Task: estimate the rev-vdW-DF2 result for an ordered monolayer of the thiol C12H26S (R-SH → RS* + ½ H2, R = dodecyl) on clean Ni(111) (3.85 molecules/nm², 1 per cell) (remark: this kind of calculation missed its lab check; such tilts were far too large).
Answer: off-normal tilt of the molecular chains 47 °

Q: What does rev-vdW-DF2 give for an ordered monolayer of the phosphonic acid C6H2F5O3P (R-PO(OH)2 → RPO3H* + H*, R = pentafluorophenyl, H* on a surface anion) on pristine (001) facet of monoclinic-phase WO3 (1.84 molecules/nm², 1 per cell) (remark: this kind of calculation missed its lab check; such tilts were far too large; protons moved, so the layer isn't quite the equation's product)?
A: The off-normal tilt of the molecular chains is 57 °.

Q: What does rev-vdW-DF2 give for an ordered monolayer of the amine C12H27N (R-NH2 → RNH2*, R = dodecyl) on clean Pd(111) (3.81 molecules/nm², 1 per cell) (remark: this kind of calculation missed its lab check; r2SCAN+rVV10's magnetism here may be an artefact; such tilts were far too large)?
A: The off-normal tilt of the molecular chains is 48 °.

Q: What does rev-vdW-DF2 give for an ordered monolayer of the carboxylic acid C7H5F9O2 (R-COOH → RCOO* + ½ H2, R = 1H,1H,2H,2H-perfluorohexyl) on clean Ir(111) (2.62 molecules/nm², 1 per cell) (remark: this kind of calculation missed its lab check; such tilts were far too large)?
A: The off-normal tilt of the molecular chains is 60 °.

Q: What does rev-vdW-DF2 give for an ordered monolayer of the alkyne C6H10 (C-H* + R-C≡CH → C-CH=CHR*, R = butyl) on H-terminated diamond(111), with one H on each top C atom (3.65 molecules/nm², 1 per cell) (remark: this kind of calculation missed its lab check; such tilts were far too large)?
A: The off-normal tilt of the molecular chains is 55 °.

Q: What does rev-vdW-DF2 give for an ordered monolayer of the thiol C11H24OS (R-SH → RS* + H*, R = 11-hydroxyundecyl, H* on a surface anion) on pristine GaN(10-10) (3.04 molecules/nm², 1 per cell) (remark: this kind of calculation missed its lab check; such tilts were far too large)?
A: The off-normal tilt of the molecular chains is 58 °.

Task: estimate the rev-vdW-DF2 result for an ordered monolayer of the phosphonic acid C18H39O3P (R-PO(OH)2 → RPO3H* + ½ H2, R = octadecyl) on bare Rh(111) (4.02 molecules per nm², 1 per cell) (remark: this kind of calculation missed its lab check; such tilts were far too large).
Answer: off-normal tilt of the molecular chains 46 °

Task: estimate the rev-vdW-DF2 result for an ordered monolayer of the carboxylic acid C12H25NO2 (R-COOH → RCOO* + ½ H2, R = 11-aminoundecyl) on clean Mo(110) (3.58 molecules/nm², 1 per cell) (remark: this kind of calculation missed its lab check; such tilts were far too large; a carboxylate has bent over, and binds through its carbon too).
Answer: off-normal tilt of the molecular chains 52 °

Task: estimate the rev-vdW-DF2 result for an ordered monolayer of the amine C12H27N (R-NH2 → RNH2*, R = dodecyl) on pristine RuO2(110) (2.55 molecules/nm², 1 per cell) (remark: this kind of calculation missed its lab check; r2SCAN+rVV10's magnetism here may be an artefact; such tilts were far too large; without spin, though the layer may be magnetic).
Answer: off-normal tilt of the molecular chains 63 °

Q: What does rev-vdW-DF2 give for an ordered monolayer of the amine C10H6F17N (R-NH2 → RNH2*, R = 1H,1H,2H,2H-perfluorodecyl) on clean Au(111) (2.75 molecules/nm², 1 per cell) (remark: this kind of calculation missed its lab check; such tilts were far too large; without the herringbone reconstruction)?
A: The off-normal tilt of the molecular chains is 51 °.

Task: estimate the rev-vdW-DF2 result for an ordered monolayer of the carboxylic acid C9H18O2 (R-COOH → RCOO* + ½ H2, R = octyl) on pristine RuAl(110) (3.99 molecules/nm², 1 per cell) (remark: this kind of calculation missed its lab check; r2SCAN+rVV10's magnetism here may be an artefact; such tilts were far too large).
Answer: off-normal tilt of the molecular chains 46 °

Q: What does rev-vdW-DF2 give for an ordered monolayer of the carboxylic acid C11H5F17O2 (R-COOH → RCOO* + ½ H2, R = 1H,1H,2H,2H-perfluorodecyl) on bare Al(111) (2.9 molecules per nm², 1 per cell) (remark: this kind of calculation missed its lab check; such tilts were far too large)?
A: The off-normal tilt of the molecular chains is 48 °.